First-principles data

| Compound | Theory | Remark | Activation barrier from reactants adsorbed at infinite separation [eV] |
|---|---|---|---|
| step Ru(OH)* + H* ⟶ H2O* + Ru* on the Ru(10-15) slab | r²SCAN+rVV10//rev-vdW-DF2 | the same calculation in rev-vdW-DF2 missed its lab check; the saddle is only one stage's, and another may be higher; DFT didn't follow the whole path | 1.58 |